r2SCAN+U gives FeP2O7 (P21/m) a Js of 0.50 T and a degree of spin polarisation at the Fermi energy of -100 %.
r²SCAN predicts that CeRuAsO (P4/nmm) has a Js of 0.14 T and a degree of spin polarisation at the Fermi energy of 63 %.
r2SCAN+U+rVV10 predicts that the cesium lead copper chloride CsPb3Cu4Cl12 (R32) has a Js of 0.019 T and a degree of spin polarisation at the Fermi energy of -100 %.
r2SCAN+U gives Cr3Am(BO3)4 (C2) a Js of 0.89 T.
r2SCAN+U gives the barium iron molybdenum oxide Ba4Fe3MoO12 (P4/mmm) a Js of 0.18 T.
r²SCAN predicts that BaCuAl2 (R3m) has a Js of 0.039 T and a degree of spin polarisation at the Fermi energy of -33 %.
r²SCAN predicts that the sodium silver fluoride Na6AgF12 (R-3) has a Js of 0.22 T and a degree of spin polarisation at the Fermi energy of 15 %.
r²SCAN gives CoTi2Te4 (C2/m) a Js of 0.21 T and a degree of spin polarisation at the Fermi energy of 99 %.
r2SCAN+U+rVV10 predicts that the manganese tin bromide Mn5SnBr12 (C2/m) has a Js of 0.12 T.
r2SCAN+U predicts that alpha-Ni2P2O7 has a Js of 0.098 T.
r²SCAN predicts that Cr3Mn3Ni16Si7 (R3m) has a Js of 0.32 T and a degree of spin polarisation at the Fermi energy of -3 %.
r²SCAN predicts that the Y-Ru-Zn compound Y4RuZn (C2/c) has a Js of 0.017 T and a degree of spin polarisation at the Fermi energy of 5 %.